Calculated properties

formula; space group; system; method; remark; specific surface energy [J/m2]
LiTaCoAl; F-43m; (110) slab, film 12.5 angstroms in thickness; PET-OMat-S (machine-learned potential); -; 1.96
SrZrPd2; P4/mmm; (110) slab, film 7.2 angstroms in thickness; HISS; doubtful: it includes the strain energy of another functional's geometry; 0.84